Simulation summary

Within r²SCAN+rVV10, Fe₃Pt₆Sc₂Zr (C2/m, No. 12) (remark: doubtful: it includes the strain energy of another functional's geometry) is found to have an excess enthalpy over a mechanical mixture of P4/mmm ScFePt₂ and P4/mmm ZrFePt₂ of -10.14 meV/atom.